Relaxed structures from a DFT study of Mg on Si's site next to P on Si's site in Si3N4 (P63/m)

They can include metastable forms, forms that only their symmetry keeps from distorting, and reference structures, such as a clean host or a free molecule. Many lattices were held, and may come from another functional. Learned potentials proposed many of the starting structures, and made any amorphous part.

A supercell with the defect (1 Mg, 96 N, 1 P and 70 Si atoms, net moment 1 μB), relaxed in HSE06:
168
Lattice="0 -13.173 0 11.4082 -6.5865 0 -3.8027 6.5865 11.6245" pbc="T T T"
N 8.624 -15.348 0.726
Si 5.395 -14.66 0.722
Si 10.02 -14.315 0.717
N 5.231 -12.95 0.729
N 8.972 -11.207 0.726
Si -0.228 -10.473 0.739
Si 7.394 -10.498 0.727
N -0.01 -8.763 0.729
N 4.819 -8.758 0.734
N 7.605 -8.785 0.748
Si 1.59 -8.107 0.73
Si 9.193 -8.106 0.736
Si 6.228 -7.748 0.741
N 1.42 -6.38 0.73
N 9.015 -6.38 0.734
N 5.172 -4.582 0.72
Si 3.575 -3.91 0.72
N 1.07 -2.141 0.74
N 3.739 -2.14 0.683
N 1.367 -11.131 0.765
P 2.395 -1.116 0.754
N 10.377 -17.574 2.187
Si 7.807 -15.849 2.173
N 6.209 -15.148 2.165
N 2.373 -13.421 2.179
N 10 -13.37 2.163
Si 5.193 -12.011 2.185
Si 2.202 -11.644 2.18
Si 9.815 -11.645 2.175
N 3.797 -10.99 2.183
N 6.585 -10.988 2.183
Si 4.009 -9.265 2.181
N 2.425 -8.559 2.184
N 10.049 -8.544 2.183
N 6.186 -6.784 2.181
Si 1.378 -5.43 2.178
Si 8.979 -5.427 2.182
Si 6.006 -5.059 2.179
N 0.005 -4.379 2.177
N 2.778 -4.395 2.173
N 7.595 -4.389 2.17
Si 0.218 -2.668 2.196
N 8.614 -15.349 3.616
Si 5.396 -14.692 3.631
Si 10.018 -14.328 3.609
N 5.211 -12.968 3.63
N 1.367 -11.229 3.637
N 8.983 -11.19 3.623
Si -0.214 -10.501 3.639
Si 7.399 -10.489 3.633
N -0.001 -8.784 3.645
N 4.82 -8.764 3.63
N 7.608 -8.772 3.633
Si 1.59 -8.104 3.634
Si 9.202 -8.099 3.637
Si 6.222 -7.736 3.634
N 1.416 -6.378 3.628
N 9.016 -6.374 3.634
N 5.172 -4.615 3.63
Si 3.591 -3.914 3.632
N 1.019 -2.181 3.649
N 3.805 -2.198 3.608
Si 2.421 -1.179 3.66
N -1.42 -6.794 5.033
Si 5.188 -12.017 5.086
Si 2.215 -11.657 5.09
N 3.803 -10.98 5.082
N 6.584 -10.99 5.081
Si 4.014 -9.264 5.083
N 2.424 -8.561 5.086
N 6.187 -6.786 5.082
Si 1.38 -5.43 5.083
Si 8.984 -5.427 5.089
Si -1.597 -5.067 5.083
Si 6.013 -5.061 5.084
N 0 -4.393 5.087
N 2.779 -4.404 5.078
N 7.604 -4.389 5.069
Si 0.204 -2.679 5.101
Si 7.821 -2.671 5.085
N -1.37 -1.958 5.086
N 6.227 -1.975 5.075
N 2.407 -0.208 5.085
N -1.014 2.18 5.095
N 8.626 -15.356 6.531
N 5.219 -12.971 6.533
N 1.385 -11.21 6.546
N 8.988 -11.11 6.507
Si -0.204 -10.503 6.549
Si 7.393 -10.475 6.531
N 4.835 -8.775 6.527
N 7.598 -8.762 6.539
Si 1.603 -8.091 6.542
Si 9.195 -8.106 6.539
Si -1.398 -7.701 6.523
Si 6.221 -7.732 6.534
N 1.438 -6.371 6.533
N 9.013 -6.383 6.533
N 5.167 -4.628 6.533
Si 3.587 -3.92 6.538
N 1.017 -2.155 6.539
N 3.802 -2.207 6.516
Si 5.392 -1.527 6.532
Si 2.434 -1.164 6.538
N 0.006 -8.779 6.615
N -1.339 -6.657 7.795
Si 5.207 -12.03 7.992
N 3.821 -10.989 7.99
N 6.602 -10.999 7.991
Si 4.045 -9.278 7.983
N 2.481 -8.535 7.975
N 6.179 -6.8 7.992
Si 1.355 -5.416 7.985
Si 6.008 -5.073 7.986
Si -1.576 -5.03 7.951
N 2.781 -4.412 7.993
N 7.591 -4.415 7.953
N 0.015 -4.337 8.003
Si 7.806 -2.685 8
Si 0.219 -2.638 8.001
N 6.206 -1.989 7.973
N -1.373 -1.948 7.996
N 2.432 -0.223 7.986
Si -2.44 1.149 7.986
Si 2.239 1.492 7.986
N -1.007 2.137 7.989
Si 7.416 -10.515 9.45
N 0.158 -8.903 9.419
N 4.828 -8.775 9.447
N 7.611 -8.791 9.446
Si 1.687 -8.081 9.43
Si 6.229 -7.749 9.441
Mg -1.395 -7.637 9.443
N 1.402 -6.378 9.447
N 5.18 -4.618 9.444
Si 3.595 -3.912 9.441
Si -2.213 -1.515 9.448
Si 5.414 -1.532 9.446
N -2.405 0.209 9.449
N 5.232 0.199 9.448
N 1.394 1.863 9.444
Si -0.176 2.563 9.433
N -2.887 4.324 9.439
N -2.41 -4.642 9.463
N 3.813 -2.199 9.453
N 1.022 -2.137 9.454
Si 2.443 -1.152 9.454
Si 5.196 -12.026 10.9
N 3.809 -10.985 10.9
N 6.592 -10.996 10.906
Si 4.029 -9.275 10.901
N 2.441 -8.548 10.91
N 6.187 -6.793 10.887
Si 1.376 -5.415 10.897
Si 6.01 -5.067 10.9
N 0.008 -4.366 10.901
N 2.785 -4.406 10.896
Si 0.216 -2.654 10.897
Si 7.808 -2.681 10.865
N -1.375 -1.962 10.901
N 6.22 -1.977 10.925
N 2.419 -0.215 10.919
Si -2.436 1.154 10.902
Si 2.227 1.5 10.906
N -1.01 2.164 10.894
Si -1.588 -5.027 10.954
N 7.599 -4.402 10.956
N -1.378 -6.704 11.17
